First-principles data

Calculations on a surface Mo atom (bonded to O and 10 Mo, and to Cl of the adsorbate; 1.1 Å below the adsorbate-free surface's top heavy atom; one of 2 alike) beside reacted SiMe3Cl (split into C3H9Si (on O) and Cl (on Mo)) on Mo(110) slab with a p(2×1) array of O adatoms in threefold-coordinated hollows (½ monolayer) (adsorbed at an areal density of 0.89/nm²) with RPBE ΔSCF on r2SCAN+rVV10 geometries (remark: its lab check passed, but had no case like this; other products may be lower) yield a Mo 3d5/2 binding energy (referenced to the Fermi level, calibrated to one measured line) of 228.00 eV and a molybdenum 3d5/2 core-electron binding energy shift (ΔCEBE) from the same level in the substrate of 0.10 eV.